First-principles data

We ran RPBE on Pt diffusion in the Σ9 symmetric tilt grain boundary of fcc Cu with (221) boundary plane and [1-10] tilt axis (remark: the same calculation in r2SCAN missed its lab check) and found that its migration barrier of the Pt_Cu–V_Cu complex in the [1-10] direction is 0.47 eV, its migration barrier of the Pt_Cu–V_Cu complex in the [11-4] direction is 0.47 eV and its E_m^[1-10] (Pt interstitial/interstitialcy) is 0.51 eV.